| Compound | Space group | System | expt. | Theory | Result |
|---|---|---|---|---|---|
| TaW3 | Fm-3m | (110) surface | - | r2SCAN+rVV10 | γ_surf 3.8 J m⁻² |
| L12 SnNi₃ | - | - | SnNi3 (P63/mmc): formation enthalpy = -97.3 kJ/mol (298 K) | r2SCAN | ΔE_f -0.1 eV atom⁻¹ |